DFT results

According to LAK, α-Nb$_{2}$C [#62] has a N(E) within ~0.4 eV of E$_{F}$ of 0.312 states/eV per atom.
At the AM05 level, a neutral Nb-on-Pt antisite in NbMo4Pt2Cu [P-4m2] (32-atom cell) shows a N(E) within ~0.4 eV of E$_{F}$ of 0.764 states/eV per atom.
At the r²SCAN level, CoNi$_{5}$Si$_{6}$ [#25] shows a N(E) within ~0.4 eV of E$_{F}$ of 0.260 states/eV per atom.
At the HSE level, Rh$_{5}$PtNi$_{2}$ [#8] shows a N(E) within ~0.4 eV of E$_{F}$ of 0.626 states/eV per atom, a spin polarization near the Fermi level of -7.75 % and a maximum atom-resolved spin moment of 1.372 Bohr magnetons.